DFT results

cyclo[CH(SiCl3)CHCHCHCH] adsorbed on Si-terminated C49-TiSi2(021) (axes a < c < b)
functional: RPBE//rev-vdW-DF2
remark: the same calculation in rev-vdW-DF2 missed its lab check
adsorption energy (negative values indicate binding): 0.23 eV
formation energy (gas-phase reference states: HCl, SiH4, CH4, H2): 4.75 eV